Computed values

NH$_2$/NH-terminated amorphous Si$_3$N$_4$ (4.3 NH$_2$/nm², 4.3 NH/nm²), reaction Hacac → acac* + H* (by O-H scission, opening one of the surface's Si-N bonds; Hacac = acetylacetone (enol)), at a gas pressure of 10 Pa, in a 1.16 nm² simulation cell
functional: transition-state theory on HSE06-D3(BJ)//r²SCAN+rVV10
remark: r2SCAN+rVV10 missed its lab check on sticking probabilities; its edge-sharing tetrahedra may be unusually reactive; one patch of a glass that a learned potential made; the product can fall back, so it assumes a further step that takes 1 s; the slab has a lower form; with estimated vibrations
log10 of the net turnover frequency in s⁻¹ at 150 °C, neglecting competing reactions: -7.8
log10 of the net turnover frequency in s⁻¹ at 250 °C, neglecting competing reactions: -9.1
log10 of the net turnover frequency in s⁻¹ at 350 °C, neglecting competing reactions: -10.0
log10 of the net turnover frequency in s⁻¹ at 450 °C, neglecting competing reactions: -10.7

gaseous SbO2Br, name: bromodioxoantimony
functional: ωB97X-D3(BJ)
Hirshfeld atomic charge of Sb: 0.80 e
Hirshfeld partial charge on each oxygen atom: -0.39 e
Hirshfeld atomic charge of Br: -0.03 e

aqueous deprotonation step [CeF4(H2O)2]⁻ → [CeF4(OH)(H2O)]²⁻ + H⁺
functional: LC-ωPBE-D3(BJ)/SMD//B3LYP-D4 with no outer waters and a literature proton hydration energy
remark: the same calculation in ωB97M-V/SMD missed its lab check; the method's mean absolute error on like measurements is 4.1 log units
pKa value at 25 °C: 17.9

gas-phase reaction InF2Cl → InFCl + F
functional: a collision-limit estimate on ωB97M-V//PBE0-D3(BJ)
remark: not checked against measurements
log10 k$_∞$ (s⁻¹), upper bound, 200 °C: -30.6
log10 k$_∞$ (s⁻¹), upper bound, 300 °C: -22.2
log10 k$_∞$ (s⁻¹), upper bound, 400 °C: -16.4

reaction CHC* + O* → C2* + OH* on the Rh(211) surface
functional: RPBE//rev-vdW-DF2
energy barrier measured from the isolated adsorbed reactants: 2.18 eV

the reaction CH3CH* + O* → CH2CH* + OH* on Mo(321)
functional: harmonic transition-state theory on RPBE//rev-vdW-DF2
log₁₀(k$_1$/s⁻¹), forward step, per site with θ = 1 for each adsorbed reactant, T = 200 °C: 1.5
log₁₀(k$_1$/s⁻¹), forward step, per site with θ = 1 for each adsorbed reactant, T = 300 °C: 3.4
log₁₀(k$_1$/s⁻¹), forward step, per site with θ = 1 for each adsorbed reactant, T = 400 °C: 4.8
log10 of the backward rate constant in site⁻¹ s⁻¹ at 300 °C and unit coverages: 4.0

pristine Ir(111), C atom (in C14H17Ru; bonded to 2 H and 2 C; one of 2 alike) of the adsorbed product of the step Ru(EtCp)2 → C14H17Ru* + H* (Ru(EtCp)2 dissociates at a C-H bond of an ethyl's CH3), θ = 0.98 nm⁻²
functional: r²SCAN ΔSCF on r²SCAN+rVV10 geometries
remark: its lab check passed, but had no case like this; the product may have lower forms
Fermi-referenced C 1s XPS binding energy calibrated to a single measured peak: 284.43 eV

Hf$_{0.5}$Zr$_{0.5}$O$_2$ in the antipolar Pbca structure with a cation-site Ti doping level of 6.25%, epitaxially strained to the (001) plane of the polar phase at 0% biaxial strain, in its own lowest-energy orientation, single Hf$_{15}$Zr$_{15}$Ti$_2$O$_{64}$ SQS
functional: r²SCAN+rVV10
remark: not checked against measurements
computed E$_{gap}$ (counting any defect levels): 3.42 eV